DFT results

Within HSE06@PBE, Mo$_\text{W}$ (next to 6 Te) in WSeTe [P$\bar{6}$m2] (1 in 8) is found to have a calculated maximum bandgap in the neighbourhood of the Fermi energy of 1.074 eV and a calculated HOMO-LUMO energy gap ΔE$_{HL}$ of 1.074 eV. Fe$_\text{Mo}$ in WMoSe$_4$ [P$\bar{6}$m2] (1 in 4) was studied in rev-vdW-DF2, where its substitution energy E$_{sub}$ equals 2.25 eV. the SiGe (11$\bar{2}$0) surface [P3m1] (5.9 Å film, hydrogen-capped) was studied in LDA, where its E$_{vac}$ − E$_{VBM}$ equals 4.81 eV. the cristobalite-type GeO$_2$ (001) surface [P4$_1$2$_1$2] (11.0 Å film) was studied in r²SCAN+rVV10, where its CBM depth below vacuum equals 6.16 eV. Within PBEsol, the (010) surface of CsGaSe3 [P21/c] (12.8 Å film) is found to have a surface energy σ of 0.11 J/m2. Within r2SCAN, the Sc$_2$Ni$_2$Sn (100) surface [P4/mbm] (3.6 Å film) (remark: doubtful: it includes the strain energy of another functional's geometry) is found to have a surface energy σ of 1.55 J/m2. A sheet of CdCl2 [R-3m] (2 layers) was studied in LDA, where its CBM depth below vacuum equals 4.69 eV. the AuCuSn$_8$ (100) surface [C222] (10.0 Å film) was studied in PBE, where its electron work function equals 4.22 eV.